[r2SCAN+SOC] GeSb2Se2Te2, sheet, +1.5% uniaxial strain along a shortest lattice vector (remark: doubtful): VBM depth below vacuum = 6.01 eV